DFT results

Within r2SCAN, Sn-119 Mossbauer data on NiCuSn2 (Pmma, no. 51) is found to have a mean isomer shift against CaSnO3 or SnO2 of 2.22 mm/s.
Within r2SCAN, the 119Sn Mössbauer spectrum of Ga7Sn6 (R-3m) is found to have a mean isomer shift against CaSnO3 or SnO2 of 2.84 mm/s.
Within r2SCAN, the 119Sn Mössbauer spectrum of BaSrSn6 (R-3m) is found to have a mean isomer shift against CaSnO3 or SnO2 of 2.53 mm/s.
Sn-119 Mossbauer data on SrRhIrSn2 (P4/nmm, no. 129) was studied in r2SCAN, where its mean isomer shift against CaSnO3 or SnO2 equals 1.65 mm/s.
The 119Sn Mössbauer spectrum of Ba2Sn4Bi5 (C2/m) was studied in r²SCAN+rVV10, where its mean isomer shift against CaSnO3 or SnO2 equals 2.55 mm/s.
The 119Sn Mössbauer spectrum of Tl2Sn3I8 (C2/m) was studied in r²SCAN+rVV10, where its mean isomer shift against CaSnO3 or SnO2 equals 4.02 mm/s.
Within r2SCAN, Sn-119 Mossbauer data on GdV6Sn6 (P6/mmm, no. 191) is found to have a mean isomer shift against CaSnO3 or SnO2 of 1.80 mm/s.
Sn-119 Mossbauer data on SrSn2Bi2 (P21/m, no. 11) was studied in r²SCAN+rVV10, where its mean isomer shift against CaSnO3 or SnO2 equals 2.64 mm/s.
Within r2SCAN, Sn-119 Mossbauer data on La2Rh2Sn3 (C2/m, no. 12) is found to have a mean isomer shift against CaSnO3 or SnO2 of 1.84 mm/s.
Sn-119 Mossbauer data on Ba2LaPt4Sn3 (P-4m2, no. 115) was studied in r2SCAN, where its mean isomer shift against CaSnO3 or SnO2 equals 1.75 mm/s.
Sn-119 Mossbauer data on Y2CuSn4 (Amm2, no. 38) was studied in r2SCAN, where its mean isomer shift against CaSnO3 or SnO2 equals 2.00 mm/s.
Within r2SCAN, Sn-119 Mossbauer data on La2Rh4Sn3 (Cmce, no. 64) is found to have a mean isomer shift against CaSnO3 or SnO2 of 1.64 mm/s.